Simulation summary

| formula | space group | method | remark | energy relative to the composition-weighted average of P2Se3 and P2S3 in their C2/m forms [meV/atom] |
|---|---|---|---|---|
| P2SeS2 | Cm | PBE+D3(BJ) | doubtful: the cell and its end members may not have kept one structure | 10.68 |